Calculated properties

Compound  Space group  Method  Remark  ΔE<sub>mix</sub> vs. C2/m Au<sub>7</sub>Ag<sub>3</sub> and C2/m Au<sub>7</sub>Cd<sub>3</sub> [meV atom⁻¹]
Au<sub>7</sub>CdAg<sub>2</sub>  C2/m  r2SCAN+rVV10  doubtful: it includes the strain energy of another functional's geometry  -7.505